DFT results

Compound & Case & Theory & Remark & Result \\
\hline
hydrogen diffusion along the [001]-tilt Σ13 (510) symmetric grain boundary in bcc Mo & - & DFT (r2SCAN) & this method missed its lab check & segregation energy relative to the most stable site in bulk Mo (negative = favourable) -0.99 eV \\
(001)-oriented polar orthorhombic ZrO$_{2}$ (space group Pca2_1) between short-circuited titanium-terminated TiN(111) electrodes & 8 cation planes thick, rock-salt TiN strained to fit the film, abrupt single-domain model, polarization counted from cubic fluorite, with 1 O added for each outermost cation at its top interface, polarized toward the top interface & PBEsol with a finer k-mesh on r²SCAN+rVV10 geometries & not checked against measurements; includes any change in the interface's reconstruction & oxidation energy of the stoichiometric interface (relative to O$_{2}$ at 0 K, uncorrected) -5.13 eV per O added \\
α-quartz SiO$_{2}$ & Zr dopant on a Si site neighboring a missing O atom, net spin 0 μB at charge +2 and 1 μB at charge +1, in a metastable form at charge +1 & hybrid DFT (HSE06) & it has rearranged away from the named sites; one charge is never the lowest (negative U); an unsure charge correction; such values missed their lab check & structural relaxation energy of the q = +2 state from the atomic positions of the q = +1 state 1.26 eV; structural relaxation energy of the q = +1 state from the atomic positions of the q = +2 state 1.89 eV \\
reaction Rh(MeCp)(chd)* → Rh(cyclo[CH2CHCHCHCHCH])(MeCp)* + H* on Rh(211) precovered with 7.9 O per nm² & 1.78 nm² cell, chd: 1,3-cyclohexadiene & RPBE//rev-vdW-DF2 & the surface itself rearranges; the layer rearranges into a higher form than its reference, and a lower one may exist & apparent activation energy relative to the gas-phase reactant 3.77 eV \\
the aqueous cleavage of the Hf-O bond of Hf(OH)3-OY(OH)2(H2O) (a cluster model of doped or mixed HfO2) by HF with H3O⁺ & 3 further explicit waters, etchant at 1 mol/L, its parts already together, a path on which the metal first binds the new group & ωB97M-V/SMD//B3LYP-D4 & this method missed its lab check; includes the metal's uptake of water; the metal may hold too few waters; forms with a further bridge, which can be much lower, were left out & electronic energy change from the separated reactants to the first transition state (forming the Hf-F bond) -272.9 kJ mol⁻¹; ΔE(TS2, H transfer) relative to separated reactants -266.0 kJ mol⁻¹ \\
bond cleavage in adsorbed MoO$_{2}$Br$_{2}$ yielding MoOBr$_{2}$* + O* on the Mo/Si termination of tetragonal MoSi$_{2}$(110) & - & optB88-vdW//rev-vdW-DF2 & this method puts whole depositions too far uphill & reaction energy relative to isolated adsorbed species, without coadsorbate interactions -0.37 eV \\
chlorinated α-Al2O3(0001), with 5.1 terminal Cl and 5.1 bridging OH per nm² & C atom (in C2H5Zn; bonded to 2 H, C and Zn) of the adsorbed product of the step O-H* + ZnEt2 → O-ZnEt* + C2H6, coverage 0.73 per nm² & r²SCAN on r²SCAN+rVV10 geometries & the product may have lower forms & Bader charge on C in the ground state -0.26 e; Q$_{Bader}$ of C (final state, incl. core-hole charge) -1.15 e; adsorbate's uptake of Bader electrons in response to core ionisation (overstates the charge transfer) 0.20 \\
free-standing La$_{2}$O$_{3}$ (01-11) thin film of 6 cation layers (hexagonal, P-3m1) & indexed on a 3.9 × 3.9 × 6.1 Å cell, 2×1 cell, with 3 × (O replaced by 2 F) on each face per 55 Å² cell & r²SCAN+rVV10 & not checked against measurements & average bond length in cation layer 1 from the surface (averaged over both surfaces) 2.423 Å; average bond length in cation layer 2 from the surface (averaged over both surfaces) 2.470 Å; average bond length in cation layer 3 from the surface (averaged over both surfaces) 2.453 Å \\
amorphous oxide with a metal composition of In:Ga:Zn = 2:3:1 & Ga atom (bonded to 4 O; 3.36 Å from the defect) at an O vacancy with one H 2.5 Å away (charge -1; as H on metal; the missing O was bonded to 2 Ga and 1 Zn; the metals nearest to the vacant site are Ga at 1.4 Å, Zn at 1.6 Å, Ga at 2.9 Å, Ga at 3.4 Å and Zn at 3.4 Å) & LAK on r²SCAN geometries & such values missed their lab check; a learned potential made the glass; metals trap two of the electrons, and in HSE06 such forms are almost never as stable as charge +1 & C_Q(⁷¹Ga) -17.6 MHz \\
Bi_i in a-SiN:H ([H] = 20 at.%) & charge 0, mean over cells' lowest sites & DFT (r2SCAN) & not checked against measurements; the glass is a bond-switching model & insertion energy relative to bulk Bi 2.01 eV; solution energy referenced to the isolated Bi atom -0.27 eV \\
bare monoclinic HfO2(001) & surface Hf atom (bonded to 5 O, and to Cl of the adsorbate; 0.9 Å below the adsorbate-free surface's top heavy atom) beside intact adsorbed TaCl5, coverage 0.95 per nm² & r²SCAN+rVV10 & the surface is metastable, as it has a lower form; at best metastable, as a reacted form is lower & d$_{min}$(Hf–O) 1.98 Å; maximum bond distance r$_{max}$(Hf–O) 2.28 Å; Hf–Cl bond length to the adsorbate 2.80 Å \\
antiferrodistortive SrTiO$_{3}$ & Al dopant on a Ti site neighboring a H interstitial, charge +1, spin 1/2, about C1 symmetry, nucleus: O with 2 Ti at 1.94 to 1.99 Å and 3 Sr at 2.63 to 2.85 Å, 5.25 Å from the atom with the most spin & hybrid DFT (HSE06) & some of the distortion may be the host's own & principal component of A(¹⁷O) with the smallest absolute value -0.19 MHz; ¹⁷O A-tensor eigenvalue of intermediate magnitude -0.22 MHz; ¹⁷O principal hyperfine coupling constant (largest in magnitude) -11.6 MHz; core contribution to the ¹⁷O Fermi contact term 3.23 MHz \\